formula; case; method; remark; Cu 2p3/2 binding energy shift relative to the substrate peak [eV]
bare Cu2O(111); "surface Cu atom (bonded to O; 1.1 Å below the adsorbate-free surface's top heavy atom; one of 4 alike) beside reacted 1,3-dimethylimidazol-2-ylidene (turned into C5H8N2O (with O from the slab, with no bond to the surface)), coverage 0.81 per nm²"; PBEsol ΔSCF on r2SCAN+rVV10 geometries; "its lab check passed, but had no case like this; another termination may be more stable; the surface is metastable, as it has a lower form; includes a rearrangement of the slab; other products may be lower; less sure for a transition metal in a compound"; 0.17